DFT results

According to HISS, As substituting for S (site 5 of 5) in Hf2Zr2S5Se3 (space group P3m1) (1 in 15) has a calculated gap between the highest occupied and lowest unoccupied levels of 0.807 eV, a cell spin magnetic moment of 1 μB and a largest local magnetic moment (spin contribution) of 0.460 μB.

At the SevenNet-0 (machine-learned potential) level, a neutral N vacancy defect (VN) (next to 1 Al, 1 In and 4 Mg) in Mg₃InAlN₄ (space group No. 9) (36-atom cell, from the pure elements) shows a defect formation energy of 1.30 eV.

At the r2SCAN level, the (110) face of RuNbO₄ (space group No. 109) (9.6 Å film) (remark: doubtful) shows a work function φ of 6.30 eV.

According to HISS+SOC, a (11-20) film of Cs3K2AuAs2 (about 9 Å thick (on the ordered crystal's own axes), with In for the outermost Au) (remark: doubtful: the gap is so narrow that the bands may be crossed or inverted) has a calculated VBM–CBM gap of 0.11 eV.